r²SCAN gives an In atom (neighbours O at 2.12, 2.13, 2.16, 2.22 and 2.54 Å; H at 2.03 Å; nearest metal Zn at 3.00 Å; 2.03 Å from the defect) at an O vacancy holding one H (charge +1; as H on metal; the missing O was bonded to 3 In; nearest metals In at 2.0 Å, In at 2.2 Å, In at 2.3 Å, Ga at 3.2 Å and Zn at 3.6 Å) in InGaZnO4 (amorphous, low density, 4.75 g/cm³) (remark: not checked against measurements; a learned potential made the glass; without the cell's charged background, about 0.2 eV higher per unit of positive charge; with the core hole its sign may differ) a ΔEB(In 1s, initial state) with respect to the pristine-film In average of 0.74 eV and a change in the atom's initial-state In 1s binding energy on introducing the defect of 0.58 eV.